DFT results

Q: What does HSE06-D3(BJ)//r2SCAN+rVV10 with a ωB97M-V cluster correction give for the reaction Si-H* + Ta(NMe2)5 → Si-Ta(NMe2)4* + HNMe2 (ligand exchange on a hydrogen-ended surface) on Si(111):H (one H per top-layer Si) (A_cell = 1.15 nm²) (remark: not checked against measurements; a higher saddle may lie on the way)?
A: The E(TS) − E(adsorbed reactants) is 1.22 eV, the energy of the activated complex with the isolated reactants taken as zero is 0.49 eV, the reverse activation barrier from an intermediate is 0.64 eV and the largest energy rise from any state to any later state along the reaction coordinate, including product desorption is 1.22 eV.